Compound; Case; Functional; Remark; Result
diffusion of the pair of substitutional Al and a vacancy on Ni sites along the (110) twin boundary in MnP-type NiSi; -; PBEsol; "not checked against measurements; a path might leave an antisite behind"; "[001] migration barrier 2.21 eV; [1-10] migration barrier 2.21 eV; excess migration barrier over bulk for the easiest direction 0.03 eV; migration barrier in the easiest direction minus the bulk's, plus the segregation energy -0.98 eV"
PFO adsorbed on Pt(111); -; rev-vdW-DF2; -; "shortest interfacial O–Pt bond, adsorbate O to surface Pt 2.23 Å; shortest interfacial P–Pt bond, adsorbate P to surface Pt 2.24 Å; internal O-P bond length of the adsorbate 1.53 Å; internal P-F bond length of the adsorbate 1.58 Å"
elementary step CH3OH* → CH2OH* + H* on CO-covered Ir(111) with 7.8 preadsorbed CO per nm²; in-plane cell area 1.03 nm²; rev-vdW-DF2; the layer rearranges into a higher form than its reference, and a lower one may exist; "length of the breaking C-H bond in the transition state 1.51 Å; magnitude of the TS imaginary frequency with the slab atoms held fixed 815 cm^-1; q_Bader(ads) at the TS 0.13 e; ZPE(TS) − ZPE(reactant state) -0.15 eV"
ZrSe2-supported SnSSe layer (Se-Sn-S bottom to top) in AbC CbA registry; stacking sequence read from the bottom up, capital letters denote anions, lattice-matched by strain; rev-vdW-DF2; not checked against measurements; Δφ (electrostatic potential in vacuum, above minus below) -243.0 mV
initially clean ZrN(100) after adsorption of 2.4 S atoms per nm²; reaction H2S(g) → S(surface) + H2(g), surface area of 0.84 nm² per cell; RPBE//r2SCAN+rVV10; not checked against measurements; mean differential reaction energy over the range from zero to this coverage -1.06 eV
amorphous form of In2O3; "O atom (neighbours In at 2.06 Å (which has 5 O), In at 2.12 Å (6 O), In at 2.15 Å (6 O); 3.86 Å from the defect) at an O vacancy (charge +2; the missing O was bonded to 4 In; nearest metals In at 2.1 Å, In at 2.1 Å, In at 2.6 Å, In at 3.0 Å and In at 3.5 Å), spectrum broadened by 1 eV, photon energies calibrated using the experimental ZnO peak"; r2SCAN with a full core hole; "not checked against measurements; a learned potential made the glass"; "cross section at the 1st of 3 maxima in the O K-edge NEXAFS spectrum 0.98 Mb; X-ray absorption cross-section σ at the 2nd of 3 O K-edge peaks 0.70 Mb; O K-edge XANES intensity at the top of peak 3 of 3 (as a cross section) 0.77 Mb"
ZB GaN containing 16.7% lithium and 16.7% tantalum (cation basis); unstressed, disorder represented by a single Ga32Li8Ta8N48 quasirandom cell; r2SCAN+rVV10; -; "effective number of nearest neighbors of Ga 3.8; average bond length of Ga 1.941 Å; effective number of nearest neighbors of Ta 3.9; average bond length of Ta 1.940 Å; effective number of nearest neighbors of Li 3.7; average bond length of Li 2.034 Å"
pristine Cu(110) surface; reaction Ti(NMe2)4 → Ti(NMe2)3* + NMe2* (dissociative adsorption), A = 1.08 nm² per surface cell; r2SCAN+rVV10; not checked against measurements; "adsorption energy prior to reaction, negative for binding -2.35 eV; overall reaction energy, from the separated reactants to the product -2.28 eV; energy change from the separated reactants to the product, at the best site located -2.76 eV"